Computed values

PbO, sheet, +1.5% biaxial strain in its plane by PBEsol => VBM depth below vacuum 4.9 eV
ordered Sn0.5Ge0.5S2, atomically thin sheet, -2% uniaxial strain in its plane, at right angles to a shortest lattice vector by WC => VBM depth below vacuum 6.8 eV
ordered Hf0.5Zr0.5Se2, atomically thin sheet, +2.4% uniaxial strain in its plane, at right angles to a shortest lattice vector, other dimensions held by PBE => VBM depth below vacuum 5.5 eV
NaNbCl6, sheet, +1.5% biaxial strain in its plane by PBE => VBM depth below vacuum 7.7 eV
GeSb2Te4, atomically thin sheet by r2SCAN (remark: doubtful) => VBM depth below vacuum 5.3 eV
BiSbSe2Te, atomically thin sheet by r2SCAN => VBM depth below vacuum 5.8 eV
ScAsSe2Te, sheet, on the lattice of ScSbSe2Te by PBE (remark: doubtful) => VBM depth below vacuum 5.2 eV
ordered MoTe1.5S0.5, atomically thin sheet by PBEsol (remark: doubtful) => VBM depth below vacuum 4.7 eV
AgI, atomically thin sheet by PBEsol+D3(BJ) => VBM depth below vacuum 5.5 eV
MgSnS2, sheet by HSE06 (remark: doubtful) => VBM depth below vacuum 6.7 eV
PdTa2S5, atomically thin sheet, on the lattice of PdTa2Se5 by r2SCAN => VBM depth below vacuum 5.9 eV
W2SeTe3, sheet, +3% uniaxial strain in its plane, at right angles to a shortest lattice vector by PBE (remark: doubtful) => VBM depth below vacuum 4.7 eV
WSSe, atomically thin sheet by PBEsol (remark: doubtful) => VBM depth below vacuum 5.8 eV
GeSb2SeTe3, sheet, -1.5% biaxial strain in its plane by LDA (remark: doubtful) => VBM depth below vacuum 5.1 eV
SnBiSbTe4, atomically thin sheet by HSE03 (remark: doubtful) => VBM depth below vacuum 5.3 eV
InB2N3, atomically thin sheet, +3% uniaxial strain in its plane, at right angles to a shortest lattice vector, other dimensions held by HSE06 => VBM depth below vacuum 5.9 eV
ZrSSe, sheet, on the lattice of PtSSe by HSE06 (remark: doubtful) => VBM depth below vacuum 6.0 eV
Bi2OS2, atomically thin sheet by PBEsol => VBM depth below vacuum 5.1 eV
GeS, atomically thin sheet by PBE (remark: doubtful: it relaxed to a cell whose proportions differ from the given one's by over 8%) => VBM depth below vacuum 5.1 eV
Al6Se5S, sheet, +1% biaxial strain in its plane by LAK => VBM depth below vacuum 6.2 eV
WS2, atomically thin sheet by PBE => VBM depth below vacuum 5.7 eV
ZnO, atomically thin sheet, +3% biaxial strain in its plane by r2SCAN => VBM depth below vacuum 4.7 eV
Sn2PtSSe5, atomically thin sheet, +3% biaxial strain in its plane by PBE (remark: doubtful) => VBM depth below vacuum 5.9 eV
Sn2SiGeSe8, atomically thin sheet, +1.2% biaxial strain in its plane by PW91 => VBM depth below vacuum 5.9 eV